First-principles data

With binary-encounter-Bethe (BEB) theory on Hartree-Fock orbitals with an ωB97M-V threshold, we obtain for gaseous CF3CF=CH2 (name: 2,3,3,3-tetrafluoropropene) a maximum total EI cross section of 8.64 Å².

With binary-encounter-Bethe (BEB) theory on Hartree-Fock orbitals with an ωB97M-V threshold, we obtain for gaseous Co(NH2)(chd) (name: amido(1,3-cyclohexadiene)cobalt) (remark: not checked against measurements; its ionization threshold is unsure; Hartree-Fock's electronic state may differ from DFT's; a ground state's spin is unsure) a maximum total EI cross section of 18.8 Å² and an energy of the electron-impact ionisation cross-section maximum of 80 eV.

Calculations on gaseous PCl2(NHMe) (name: dichloro(methylamino)phosphine) with binary-encounter-Bethe (BEB) theory on Hartree-Fock orbitals with an ωB97M-V threshold (remark: not checked against measurements) yield a maximum total EI cross section of 14.1 Å² and an energy of the electron-impact ionisation cross-section maximum of 72 eV.

Calculations on gaseous BMe(NEt2) (name: (diethylamido)(methyl)boron) with binary-encounter-Bethe (BEB) theory on Hartree-Fock orbitals with an ωB97M-V threshold (remark: not checked against measurements) yield a maximum total EI cross section of 17.7 Å² and an energy of the electron-impact ionisation cross-section maximum of 74 eV.

Calculations on gaseous PH2(SiH3) (name: (silyl)phosphine) with binary-encounter-Bethe (BEB) theory on Hartree-Fock orbitals with an ωB97M-V threshold (remark: not checked against measurements) yield a maximum total EI cross section of 8.84 Å² and an energy of the electron-impact ionisation cross-section maximum of 60 eV.

Calculations on gaseous (SiMe2O)3 (name: hexamethylcyclotrisiloxane) with binary-encounter-Bethe (BEB) theory on Hartree-Fock orbitals with an ωB97M-V threshold yield a maximum total EI cross section of 28.4 Å².

Calculations on gaseous SiCpF3 (name: (cyclopentadienyl)trifluorosilane) with binary-encounter-Bethe (BEB) theory on Hartree-Fock orbitals with an ωB97M-V threshold (remark: not checked against measurements) yield a maximum total EI cross section of 14.7 Å² and an energy of the electron-impact ionisation cross-section maximum of 89 eV.

Calculations on gaseous WCl3(OH) (name: trichloro(hydroxo)tungsten) with binary-encounter-Bethe (BEB) theory on Hartree-Fock orbitals with an ωB97M-V threshold (remark: not checked against measurements; Hartree-Fock's electronic state may differ from DFT's) yield a maximum total EI cross section of 14.7 Å² and an energy of the electron-impact ionisation cross-section maximum of 76 eV.

Calculations on gaseous IF2 (name: iodine difluoride) with binary-encounter-Bethe (BEB) theory on Hartree-Fock orbitals with an ωB97M-V threshold (remark: not checked against measurements) yield a maximum total EI cross section of 5.85 Å² and an energy of the electron-impact ionisation cross-section maximum of 94 eV.

With binary-encounter-Bethe (BEB) theory on Hartree-Fock orbitals with an ωB97M-V threshold, we obtain for gaseous Bi(NMe2) (name: (dimethylamido)bismuth) (remark: not checked against measurements; its ionization threshold is unsure; a ground state's spin is unsure) a maximum total EI cross section of 12.8 Å² and an energy of the electron-impact ionisation cross-section maximum of 64 eV.

Calculations on gaseous ReCl2 (name: rhenium dichloride) with binary-encounter-Bethe (BEB) theory on Hartree-Fock orbitals with an ωB97M-V threshold (remark: not checked against measurements; Hartree-Fock's electronic state may differ from DFT's) yield a maximum total EI cross section of 11.3 Å² and an energy of the electron-impact ionisation cross-section maximum of 70 eV.

Calculations on gaseous SeO2Br (name: bromodioxoselenium) with binary-encounter-Bethe (BEB) theory on Hartree-Fock orbitals with an ωB97M-V threshold (remark: not checked against measurements; its ionization threshold is unsure) yield a maximum total EI cross section of 8.85 Å² and an energy of the electron-impact ionisation cross-section maximum of 82 eV.

Calculations on gaseous RuClBr (name: bromochlororuthenium) with binary-encounter-Bethe (BEB) theory on Hartree-Fock orbitals with an ωB97M-V threshold (remark: not checked against measurements; Hartree-Fock's electronic state may differ from DFT's) yield a maximum total EI cross section of 11.6 Å² and an energy of the electron-impact ionisation cross-section maximum of 68 eV.

With binary-encounter-Bethe (BEB) theory on Hartree-Fock orbitals with an ωB97M-V threshold, we obtain for gaseous CrOF2 (name: difluorooxochromium) (remark: not checked against measurements; Hartree-Fock's electronic state may differ from DFT's) a maximum total EI cross section of 5.76 Å² and an energy of the electron-impact ionisation cross-section maximum of 122 eV.

With binary-encounter-Bethe (BEB) theory on Hartree-Fock orbitals with an ωB97M-V threshold, we obtain for gaseous Pb(OH)2 (name: dihydroxolead) (remark: not checked against measurements; too low, as an outer core shell is left out) a maximum total EI cross section of 7.34 Å² and an energy of the electron-impact ionisation cross-section maximum of 79 eV.

With binary-encounter-Bethe (BEB) theory on Hartree-Fock orbitals with an ωB97M-V threshold, we obtain for gaseous WF4Cl2 (name: dichlorotetrafluorotungsten) (remark: not checked against measurements; Hartree-Fock's electronic state may differ from DFT's) a maximum total EI cross section of 12.3 Å² and an energy of the electron-impact ionisation cross-section maximum of 98 eV.

With binary-encounter-Bethe (BEB) theory on Hartree-Fock orbitals with an ωB97M-V threshold, we obtain for gaseous InCl(OMe) (name: chloro(methoxo)indium) (remark: not checked against measurements) a maximum total EI cross section of 11.3 Å² and an energy of the electron-impact ionisation cross-section maximum of 79 eV.

Calculations on gaseous Ta(NEt)I3 (name: (ethylimido)triiodotantalum) with binary-encounter-Bethe (BEB) theory on Hartree-Fock orbitals with an ωB97M-V threshold (remark: not checked against measurements; Hartree-Fock's electronic state may differ from DFT's) yield a maximum total EI cross section of 26.1 Å² and an energy of the electron-impact ionisation cross-section maximum of 62 eV.

With binary-encounter-Bethe (BEB) theory on Hartree-Fock orbitals with an ωB97M-V threshold, we obtain for gaseous Hf(OiPr)3 (name: triisopropoxohafnium) (remark: not checked against measurements; Hartree-Fock's electronic state may differ from DFT's) a maximum total EI cross section of 32.2 Å² and an energy of the electron-impact ionisation cross-section maximum of 79 eV.

Calculations on gaseous Ga(SiCl3)Cl2 (name: dichloro(trichlorosilyl)gallium) with binary-encounter-Bethe (BEB) theory on Hartree-Fock orbitals with an ωB97M-V threshold (remark: not checked against measurements) yield a maximum total EI cross section of 19.5 Å² and an energy of the electron-impact ionisation cross-section maximum of 72 eV.

Calculations on gaseous HCN (name: hydrogen cyanide) with binary-encounter-Bethe (BEB) theory on Hartree-Fock orbitals with an ωB97M-V threshold yield a maximum total EI cross section of 3.43 Å².

Calculations on gaseous SiF3(StBu) (name: (tert-butanethiolato)trifluorosilane) with binary-encounter-Bethe (BEB) theory on Hartree-Fock orbitals with an ωB97M-V threshold (remark: not checked against measurements) yield a maximum total EI cross section of 17.7 Å² and an energy of the electron-impact ionisation cross-section maximum of 84 eV.

With binary-encounter-Bethe (BEB) theory on Hartree-Fock orbitals with an ωB97M-V threshold, we obtain for gaseous Cu(NH2) (name: amidocopper) (remark: not checked against measurements; Hartree-Fock's electronic state may differ from DFT's) a maximum total EI cross section of 6.11 Å² and an energy of the electron-impact ionisation cross-section maximum of 99 eV.

Calculations on gaseous Ga(acac)3 (name: tris(acetylacetonato)gallium) with binary-encounter-Bethe (BEB) theory on Hartree-Fock orbitals with an ωB97M-V threshold (remark: not checked against measurements) yield a maximum total EI cross section of 44.5 Å² and an energy of the electron-impact ionisation cross-section maximum of 83 eV.

Calculations on gaseous Ru(cod)(CO) (name: carbonyl(1,5-cyclooctadiene)ruthenium) with binary-encounter-Bethe (BEB) theory on Hartree-Fock orbitals with an ωB97M-V threshold (remark: not checked against measurements; Hartree-Fock's electronic state may differ from DFT's) yield a maximum total EI cross section of 28.5 Å² and an energy of the electron-impact ionisation cross-section maximum of 76 eV.

Calculations on gaseous SiH2(NEtMe) (name: (ethylmethylamido)dihydridosilicon) with binary-encounter-Bethe (BEB) theory on Hartree-Fock orbitals with an ωB97M-V threshold (remark: not checked against measurements) yield a maximum total EI cross section of 14.3 Å² and an energy of the electron-impact ionisation cross-section maximum of 71 eV.

Calculations on gaseous OsF6 (name: osmium hexafluoride) with binary-encounter-Bethe (BEB) theory on Hartree-Fock orbitals with an ωB97M-V threshold (remark: not checked against measurements; its ionization threshold is unsure; Hartree-Fock's electronic state may differ from DFT's) yield a maximum total EI cross section of 8.88 Å² and an energy of the electron-impact ionisation cross-section maximum of 130 eV.

With binary-encounter-Bethe (BEB) theory on Hartree-Fock orbitals with an ωB97M-V threshold, we obtain for gaseous ZrCl3(OiPr) (name: trichloro(isopropoxo)zirconium) (remark: not checked against measurements; Hartree-Fock's electronic state may differ from DFT's) a maximum total EI cross section of 21.8 Å² and an energy of the electron-impact ionisation cross-section maximum of 76 eV.

Calculations on gaseous Y(SMe)3 (name: tris(methanethiolato)yttrium) with binary-encounter-Bethe (BEB) theory on Hartree-Fock orbitals with an ωB97M-V threshold (remark: not checked against measurements; Hartree-Fock's electronic state may differ from DFT's) yield a maximum total EI cross section of 24.2 Å² and an energy of the electron-impact ionisation cross-section maximum of 65 eV.

Calculations on gaseous SiMe2Et (name: ethyldimethylsilicon) with binary-encounter-Bethe (BEB) theory on Hartree-Fock orbitals with an ωB97M-V threshold (remark: not checked against measurements) yield a maximum total EI cross section of 15.1 Å² and an energy of the electron-impact ionisation cross-section maximum of 69 eV.

Calculations on gaseous Sn(CH2tBu)Cl3 (name: trichloro(neopentyl)tin) with binary-encounter-Bethe (BEB) theory on Hartree-Fock orbitals with an ωB97M-V threshold (remark: not checked against measurements) yield a maximum total EI cross section of 24.6 Å² and an energy of the electron-impact ionisation cross-section maximum of 73 eV.

With binary-encounter-Bethe (BEB) theory on Hartree-Fock orbitals with an ωB97M-V threshold, we obtain for gaseous Hf(NH2)(NMe2)2 (name: amidobis(dimethylamido)hafnium) (remark: not checked against measurements; Hartree-Fock's electronic state may differ from DFT's) a maximum total EI cross section of 23.1 Å² and an energy of the electron-impact ionisation cross-section maximum of 73 eV.